Simulation summary

Formula	Space group	System	Theory	dNN(Zr), bulk, q = 0 [Å]	net charge on the zirconium atom from Löwdin population analysis, for the bulk defect with total charge 0 [e]	V_rel in bulk (charge state 0) [Å³]
Si	Fd-3m	Zr on Si's site at the 90° Shockley partial, Burgers vector 1/6⟨112⟩, line along ⟨110⟩, glide plane (111), core structure: glide set, with the single-period reconstruction, one defect per 15.4 Å of line	r2SCAN meta-GGA	2.54	0.62	6.6